Simulation summary

## tetragonal SnCo8 (I4/mmm, tetragonal)
r2SCAN results
softest optical mode frequency at q = 0 (negative if unstable): 119.9 1/cm

## BaB2HfO6 (R-3), +2% uniaxial strain along [11-20], other dimensions held
AK13 results
theoretical band gap: 5.6 eV

## CdSiN2 (I-42d), at 15 GPa
HSE06 results
theoretical band gap: 3.4 eV

## rhombohedral ordered Sn0.5Ge0.2Si0.3 (R3m, rhombohedral), 1 GPa
PBEsol results
softest optical mode frequency at q = 0 (negative if unstable): 26.00 1/cm